## β-Si3N4(0001) terminated with 6.0 NH2 and 6.0 NH groups per nm², reaction N-TaCl4* + NH3 → N-TaCl3(NH2)* + HCl (co-reactant's ligand exchange; following N-H* + TaCl5 → N-TaCl4* + HCl; the grafted Ta is bonded to one N of the surface; one surface proton has also moved), slab model with a 1.50 nm² lateral cell
ωB97M-V//r2SCAN+rVV10 results
remark: not checked against measurements
ΔE_ads before reaction (negative if bound): -0.94 eV
energy change from the separated reactants to the separated products, at the energetically preferred site found: 0.85 eV